First-principles data

AlCsS2 (space group C2/c, #15); DFT (PBEsol); mean electronic relative permittivity: 3.620; long-wavelength refractive index (mean over directions): 1.903
Ga2CaSiN4 (space group I-42m, #121); r²SCAN+D4; mean electronic relative permittivity: 5.341; long-wavelength refractive index (mean over directions): 2.311; birefringence (extraordinary less ordinary index): -0.053
KNaSb2O4 (space group C2); DFT (PBEsol); mean electronic relative permittivity: 3.945; long-wavelength refractive index (mean over directions): 1.986
CdBe4MgTe6 (space group P3, #143); DFT (r2SCAN); mean electronic relative permittivity: 6.628; long-wavelength refractive index (mean over directions): 2.574; birefringence (extraordinary less ordinary index): 0.034
Zn2KCsP2 (space group P-3m1, #164); DFT (PBEsol) (remark: doubtful); mean electronic relative permittivity: 8.403; long-wavelength refractive index (mean over directions): 2.899
AlRbTe2 (space group C2/c, #15); r²SCAN+D3(BJ); mean electronic relative permittivity: 4.625; long-wavelength refractive index (mean over directions): 2.151
Pb3BaS4 (space group Cmmm, #65), +1.6% [010] uniaxial strain, lateral dimensions fixed; DFT (r2SCAN) (remark: doubtful); mean electronic relative permittivity: 9.737; long-wavelength refractive index (mean over directions): 3.120
RbKBr2F2 (space group I4mm, #107); DFT (PBEsol); mean electronic relative permittivity: 2.853; long-wavelength refractive index (mean over directions): 1.689; birefringence (extraordinary less ordinary index): 0.432
YLaO3 (space group P-6m2, #187); DFT (LDA); mean electronic relative permittivity: 3.651; long-wavelength refractive index (mean over directions): 1.911; birefringence (extraordinary less ordinary index): 0.257
zinc-blende CdTe; DFT (r2SCAN) (remark: doubtful); mean electronic relative permittivity: 7.527; mean lattice thermal conductivity at 300 K: 6.410 W/(m K); mean lattice thermal conductivity at 300 K with a single isotope of each element: 6.548 W/(m K); long-wavelength refractive index (mean over directions): 2.744 [expt.: electronic permittivity 7.21 (sphalerite), thermal conductivity 0.06 W/(cm K) (298 K, approximate value), refractive index 2.67 (at 2000 nm)]
PbSr3Se4 (space group P4/mmm, #123), -1% (001) biaxial strain; DFT (PBEsol) (remark: doubtful); mean electronic relative permittivity: 8.304; long-wavelength refractive index (mean over directions): 2.882
Na2SiSeO6 (space group R3, #146); DFT (LDA); mean electronic relative permittivity: 3.267; long-wavelength refractive index (mean over directions): 1.807; birefringence (extraordinary less ordinary index): -0.233
Zn2SnBe2Te5 (space group Imm2, #44); DFT (r2SCAN) (remark: doubtful); mean electronic relative permittivity: 9.315; long-wavelength refractive index (mean over directions): 3.052
ZnCaBa2O4 (space group Cmmm, #65); r²SCAN+D4; mean electronic relative permittivity: 4.215; long-wavelength refractive index (mean over directions): 2.053
Cs5NaH4F2 (space group Cmmm); DFT (PBEsol); mean electronic relative permittivity: 2.947; long-wavelength refractive index (mean over directions): 1.717
VBaSbO6 (space group P312, #149); PBEsol+U; mean electronic relative permittivity: 4.491; long-wavelength refractive index (mean over directions): 2.119